| Crystal | Space group | System | Functional | Remark | Result |
|---|---|---|---|---|---|
| loss of one H atom from adsorbed CH₃CH₂CH₂CH₃ to the Rh(211) surface, leaving CH₃CH₂CH₂CH₂* and H* | - | - | rev-vdW-DF2 | - | carbon-hydrogen distance in the activated complex (bond being broken) 1.56 Å; magnitude of the TS imaginary frequency with the slab atoms held fixed 825 cm^-1; net charge on the adsorbate at the saddle point (Bader partitioning) -0.01 e; zero-point energy correction to the forward activation energy -0.15 eV |
| 4H-carborundum | - | Be_{C}, k-type C site, M = 2 μB (q = +2), M = 3 μB (q = +1), metastable structure at q = +2 | HISS | it has rearranged away from the named sites; one charge is never the lowest (negative U); this method missed its lab check | E(+/2+) - E_VBM 1.01 eV; E_CBM - E(+/2+) 2.67 eV |
| interstitial H near the a-SiO₂/a-InGaZnO₄ interface in structure model 2 | - | 5.0 Å from interface 2 in a-SiO₂, bonded to 1 O for q = +1 and to 1 Si for q = -1 | r2SCAN meta-GGA | one site in one model; one charge is only metastable; the same calculation in HSE06 missed its lab check | (+1/0) charge transition level above the a-InGaZnO₄ VBM 4.23 eV; (+1/-1) charge transition level above the a-InGaZnO₄ VBM 2.64 eV |
| the aqueous equilibrium [Pb(H2O)6]²⁺ + C3H4N2 ⇌ [Pb(C3H4N2)(H2O)3]²⁺ + 3 H2O | - | ligand, in any protonation state: imidazole | ωB97M-V/C-PCM//B3LYP-D4 with no outer waters | the same calculation in ωB97M-V/SMD missed its lab check | log₁₀ K_bind (25 °C) 2.8 |
| the reactant complex of the gas-phase protolysis MoO2Cl2 + HN(CH3)2 → MoO2(N(CH3)2)Cl + HCl | - | singlet | PBE0-D3(BJ)//ωB97X-D3(BJ) | not checked against measurements | relative enthalpy ΔH at 298 K (isolated reactants taken as zero) -90.0 kJ mol⁻¹ |
| scandium trialuminide | Pm3̄m, no. 221 | freestanding 3.06 nm (100) film, 15 atomic layers, Al-terminated on both sides, T = 300 K, transport along [011] | RPBE on rescaled r²SCAN geometries | not checked against measurements | width-normalised ballistic conductance for a chemical potential shift of -0.2 eV 20.7 G₀/nm; width-normalised ballistic conductance for a chemical potential shift of -0.1 eV 20.2 G₀/nm; width-normalised ballistic conductance for a chemical potential shift of +0.1 eV 19.5 G₀/nm; width-normalised ballistic conductance for a chemical potential shift of +0.2 eV 19.4 G₀/nm |
| Al₃Lu | Pm3̄m, no. 221 | random distribution of lutetium vacancies, concentration 23% on the lutetium sublattice, 5.8 per 100 sites overall | r²SCAN on PBEsol geometries | - | density of states at the Fermi level 0.28 states/(eV atom) |
| disordered RuO2 layer on Ru(0001), with 3.8 OH per nm² (a model of ruthenium's native oxide) | - | reaction OH* + AcOH → OAc* + H2O (AcOH = acetic acid), 1.57 nm² cell | RPBE//r²SCAN+rVV10 | not checked against measurements; its electronic state is in doubt; one patch of a glass that a learned potential made; the path is probably at a poor site | reaction energy with the products still adsorbed, referenced to the separated reactants 0.11 eV; overall reaction energy, separated reactants to separated products 0.27 eV; E_des of the gaseous product 0.16 eV |
| rock salt AlN with Zn on 33.3% of the cation sites and V on 16.7% of the cation sites | - | stress-free, one quasi-random Al24Zn16V8N48 cell | r2SCAN meta-GGA | not checked against measurements | unit-cell edge length a 4.168 Å |
| porous organosilicate glass (SiCOH) with two methyl groups to three Si (modelled as Si27C18O45H54) | - | one N2 molecule, at one cell's lowest site, centred 3.05 Å from the nearest atom of the undisturbed glass, closest contact N to H 2.83 Å | rev-vdW-DF2 on r²SCAN+rVV10 geometries | not checked against measurements; the glass is a bond-switching model | incorporation energy relative to the isolated gas species (negative if bound) -0.18 eV |
| nonpolar orthorhombic Pbcn polymorph of HfO₂ in which Y occupies 6.25% and Ti occupies 3.12% of the metal sites while vacancies on 1.56% of the O sites maintain electroneutrality | - | relaxed lattice parameters and positions (zero stress), one Hf₂₉Y₂TiO₆₃ SQS, no configurational averaging | r²SCAN+rVV10 | not checked against measurements | shortest pseudocubic lattice parameter 4.945 Å; intermediate edge length of the pseudocubic cell 5.211 Å; largest pseudocubic lattice parameter 5.677 Å |
| amorphous HfO₂ MIM capacitor with Ru(0001) electrodes | - | Hf atom (bonded to 5 O at 2.03 to 2.15 Å and 3 Ru at 3.05 to 3.57 Å; 2.8 Å into the amorphous HfO2 from the electrode's outer plane) in a stack | LAK ΔSCF on r²SCAN geometries | atoms' shifts narrowly missed their lab check; one small model of the interface; the stack has a lower, rebuilt form; the shift's zero is unsure by a few tenths of an eV; the frozen core made Hf's shifts 21% too large in test molecules | ΔBE(Hf 4f) vs. the mean in amorphous HfO₂ at 3–5.5 Å from the metal -0.35 eV |
| TiO₂ in the anatase structure with 1 O vacancy accompanying 2 O-site N per 16 formula units | - | most stable configuration found, fully relaxed, Pm symmetry, ideal anatase axes, a ≤ b | PBEsol on r²SCAN+rVV10 geometries | this method missed its lab check | electronic dielectric constant along a 6.66; ε∞ (E ∥ b) 6.71; high-frequency dielectric constant along c 6.35 |
| zinc-blende ZnSe | F4̄3m, no. 216 | Hᵢ | G₀W₀@r²SCAN + r²SCAN relaxation energies | the host's gap may be too narrow; not converged with the cell's size; not checked against measurements | E(−/+) - E_VBM 1.88 eV |
| an O vacancy holding one H in amorphous In-Ga oxide (In:Ga = 1:1) | - | mean over 8 sites with 1 In + 2 Ga around the site | HSE06 hybrid DFT | a learned potential made the glass; not checked against measurements; in r2SCAN it would probably ionise first at some sites | lowest single-hop barrier from metal-bound H to hydroxyl, charge state +1 1.36 eV; smallest activation energy for an elementary H jump between metal cations, charge state +1 1.62 eV |
| interstitial carbon within the layer of free-standing single-layer 1T-SnS₂ | - | - | HSE06 hybrid DFT | such values missed their lab check | E(+/2+) - E_VBM 1.31 eV; E_CBM - E(+/2+) 1.22 eV; (+2/+1) transition level referenced to vacuum -6.13 eV |
| aqueous cleavage of the Si-N bond of Si(OSi(OH)3)(OH)2-NHSiH3 (a cluster model of nitride with silica on it) by water | - | associative pathway in pure water, 3 extra explicit H2O | ωB97M-V/SMD//B3LYP-D4 | this method missed its lab check | electronic energy ΔE of the product complex referenced to the free reactants -84.1 kJ mol⁻¹ |
| Ti(N(CH3)2)3 adsorbed on N/Ti-terminated TiN(100) | - | - | optB88-vdW//rev-vdW-DF2 | the same calculation in rev-vdW-DF2 missed its lab check | formation energy (reference phases: Ti(s), CH₄(g), NH₃(g), H₂(g)) 1.77 eV |
| wurtzite Al₀.₇₅Sc₀.₂₅N with 18.8% Zn on the cation sublattice compensated by V_N on 6.25% of N sites | - | relaxed lattice parameters and positions (zero stress), one Al₂₇Sc₁₂Zn₉N₄₅ SQS, no configurational averaging | DFT (PBEsol) | - | stiffened longitudinal acoustic velocity along c 7.53 km/s |
| H–Co pair (neutral atoms, isolated) | - | lowest potential curve found, separated-atom asymptote set to zero | scalar-relativistic r²SCAN | not checked against measurements | pair potential V(r) at r = 0.25 Å 395.7 eV; pair potential V(r) at r = 0.3 Å 257.5 eV |
| gas-phase reaction BH2OH → BH2O + H | - | - | ωB97M-V//PBE0-D3(BJ) | not checked against measurements | ΔHr(T = 298 K) 415.7 kJ mol⁻¹ |
| amorphous In-Ga-Zn-O (In:Ga:Zn = 4:2:3) | - | Ga atom (bonded to 5 O at 1.86 to 2.14 Å), pristine structure from quench run 2 | r2SCAN meta-GGA | such values missed their lab check; a learned potential made the glass | ⁷¹Ga quadrupolar coupling constant C_Q 29.4 MHz; quadrupolar asymmetry parameter ηQ 0.25 |
| monoclinic P21/c Hf₀.₅Zr₀.₅O₂ with 6.25% cation-site Sc doping and 1.56% of O sites vacant for charge compensation | - | epitaxial constraint: polar phase (001), biaxial strain +1%, orientation of lowest energy for this phase, 1 SQS, Hf₁₅Zr₁₅Sc₂O₆₃ | DFT-LDA | not checked against measurements | shortest pseudocubic lattice parameter 5.046 Å; intermediate edge length of the pseudocubic cell 5.192 Å; largest pseudocubic lattice parameter 5.239 Å |
| the reaction CH3NH* → CH2NH* + H* on N-terminated ε-TaN(10-11) | - | - | rev-vdW-DF2 | - | carbon-hydrogen distance in the activated complex (bond being broken) 1.57 Å; magnitude of the TS imaginary frequency with the slab atoms held fixed 900 cm^-1; net charge on the adsorbate at the saddle point (Bader partitioning) -0.81 e; zero-point energy correction to the forward activation energy -0.14 eV |
| clean Ir(111) single-crystal surface | - | ordered monolayer of the carboxylic acid C19H38O2 (R-COOH → RCOO* + ½ H2, R = octadecyl) | rev-vdW-DF2 | this kind of calculation missed its lab check | most stable coverage by energy per molecule (among 3.93, 4.49 and 5.24) 4.49 molecules/nm² |
| bcc W(100) with one adsorbed W atom per cell | - | in-plane cell area 161 Å² | PBEsol+SOC + Boltzmann transport | the same calculation in r2SCAN missed its lab check; the bare face reconstructs in this cell | surface diffuseness 1 − p (0 = fully specular) 0.645; Δρ·d per surface, thick-film limit 13.04 μΩ cm nm; diffuse scattering cross section per defect 35.6 Å²; Δ(ρt) relative to the clean surface, per defect per nm² 7.20 μΩ cm nm |
| amorphous In-Ga-Zn-O (In:Ga:Zn = 4:1:1) | - | O vacancy holding one H (charge 0; as H on metal; the missing O was bonded to 3 In and 1 Ga; nearest metals In at 1.8 Å, In at 1.9 Å, In at 2.5 Å, In at 3.3 Å and In at 3.4 Å) | r2SCAN meta-GGA | not checked against measurements; a learned potential made the glass; it may ionize in a larger cell; this form is never the stable one in HSE06 | standard deviation of the complete electron paramagnetic resonance line shape from hyperfine coupling to indium, gallium and hydrogen nuclei 243.0 mT; rms EPR linewidth ΔB_rms (whole pattern, In, Ga and H hyperfine structure, top-contributing nucleus left out) 163.7 mT; effective fraction of the ~170-atom cell over which the spin is delocalised (participation ratio) 0.059 |
| OH-terminated amorphous InGaZnO₄ (restructured, HCl uptake of 5.2 molecules nm⁻²) | - | removal of one surface atom as ZnCl2(g), periodic surface cell, 1.16 nm² in area | r²SCAN+rVV10 | not checked against measurements; a rebuilt layer, which a real surface needn't reach; an upper bound; one patch of a glass that a learned potential made | minimum removal energy over the sites sampled, any ligands coming from the surface 2.76 eV |
| (010) 180° DW in polar Pca21-phase Hf₀.₅Zr₀.₅O₂ | - | with the tetragonal pattern reversed and the polar layers shifted by half a cell, cations ordered in planes that alternate along c | r²SCAN+rVV10 | not checked against measurements | theoretical band gap (of a single domain, on the supercell's k-mesh) 4.51 eV; theoretical band gap (with the walls, on the supercell's k-mesh) 3.92 eV; ΔE_VBM relative to a single domain 0.43 eV; conduction band edge relative to a single domain's -0.16 eV |
| hydrogen interstitial defect in a-In-Ga-O, In/Ga = 1/5 | - | N = 180 atoms, sample 7, EF − E_CBM = 0, with respect to ½H₂ | HSE06 hybrid DFT | a learned potential made the glass; the activation energy is too high, to judge by measurements | E_f + Em (lowest formation energy, long-range migration barrier), q = +1 0.82 eV |
| bare Si(100), with buckled dimers (p(2×2)) | - | surface Si atom (bonded to 3 Si, and to Cl of the adsorbate; 0.3 Å below the adsorbate-free surface's top heavy atom) beside reacted BCl3 (split into BCl2 (on Si) and Cl (on Si)), coverage 0.85 per nm² | PBEsol ΔSCF on r²SCAN+rVV10 geometries | its lab check passed, but had no case like this; other products may be lower | silicon 2p3/2 ionisation energy referred to the adsorbate-free surface's vacuum level after calibration against a single measured line 105.12 eV; Si 2p3/2 binding energy shift relative to the substrate peak 0.78 eV |
| bare RuAl(110) | - | surface Ru atom (bonded to 6 Al and 4 Ru, and to C and O of the adsorbate; 0.1 Å above the adsorbate-free surface's top heavy atom) beside intact adsorbed HCHO, coverage 1.00 per nm² | r²SCAN ΔSCF on r²SCAN+rVV10 geometries | its lab check passed, but had no case like this; its calibration, in a metal, may not carry over | Fermi-referenced Ru 3d5/2 XPS binding energy calibrated to a single measured peak 278.98 eV |